Computed values

## bare W(110) slab, O atom (bonded to C, and to 2 W of the surface) of intact adsorbed CO2, at a coverage of 0.88/nm²
r2SCAN ΔSCF on r2SCAN+rVV10 geometries results
remark: not checked against measurements; at best metastable, as a reacted form is lower
ΔE_B(O 1s) relative to C-bonded O in CO2 gas with the surface's pre-adsorption work function added: -5.24 eV
O 1s BE shift, initial-state part (adsorbate-free surface WF added, reference: O bonded to C in gas-phase CO2): -0.28 eV
core-hole screening part of the O 1s CLS relative to O bonded to C in an isolated CO2 molecule, with the pre-adsorption surface work function added to the binding energy: -4.96 eV

## N2H4* → 2 NH2* step on Mo(110) bearing an adlayer of 7.1 NH/nm², A = 1.12 nm²
rev-vdW-DF2 results
remark: not checked against measurements; the layer has a lower arrangement that the search missed; the search may have missed a lower arrangement of the layer
ΔE_rxn (species adsorbed separately): -2.88 eV

## non-crystalline Si2N2O, reaction Si-N + H2O → Si-OH + H-N of one molecule with one Si-N bond, at the bond with the lowest TS energy found
r2SCAN+rVV10 results
remark: barely checked against measurements; a learned potential made the glass; probably about 0.2 eV too low, to judge by coupled cluster on molecules
transition-state energy above the molecule's lowest state beside the bond: 0.41 eV

## monoclinic hafnium dioxide, point defect W_Hf, charge -2, spin 1, about C1 symmetry, nucleus: W with 6 O at 2.03 to 2.36 Å, part of the defect and with the most spin
DD-PBE0 on HSE06 geometries results
remark: transition-metal guests' couplings missed their lab check; this charge is never the stable one; much of the isotropic part may be the PAW potential's error; the PAW potential made test molecules' isotropic parts too large; the orbital term is left out, and may be large; the isotropic part lacks core polarization
¹⁸³W Fermi contact coupling a_iso: -172 MHz

## an O vacancy near the interface of amorphous Al2O3 on β-Ga2O3(-201), 6.0 Å into the β-Ga2O3 from interface 2, at a site bonded to 4 Ga
TASK results
remark: one site in one model; the same calculation in HSE06 missed its lab check
thermodynamic transition level ε(+2/0) relative to the β-Ga2O3 VBM: 2.72 eV

## gaseous AlMeBr2, name: dibromo(methyl)aluminium
B2GP-PLYP-D3(BJ)//ωB97X-D3(BJ) results
remark: not checked against measurements
adiabatic electron affinity: 0.94 eV
vertical electron detachment energy of the anion: 2.04 eV

## Cl on O's site in amorphous InGaZnO4 (cooled at 3 K/ps), at an O site originally bonded to Ga at 1.89 Å, Ga at 1.89 Å, Ga at 1.92 Å, Fermi level at the conduction band minimum, against ½Cl2 and ½O2
DFT-r2SCAN results
remark: a learned potential made the glass; not checked against measurements; one site in one model; includes a lasting rearrangement of the glass
E_f (q = +1): 1.30 eV
E_f (q = -1): 3.15 eV

## H-transfer step from adsorbed CCHCHCHC to the Cu(111) surface, CCHCHCHC* → CCHCHCC* + H*
harmonic transition-state theory on optB88-vdW//rev-vdW-DF2 results
remark: the same calculation in rev-vdW-DF2 missed its lab check on barriers; a much lower path may exist
decadic logarithm of the forward rate coefficient in s⁻¹ at 200 °C: -4.3
decadic logarithm of the forward rate coefficient in s⁻¹ at 300 °C: -1.1
decadic logarithm of the forward rate coefficient in s⁻¹ at 400 °C: 1.1
log10(k_rev/s⁻¹) at 300 °C, per site at unit coverages: 3.0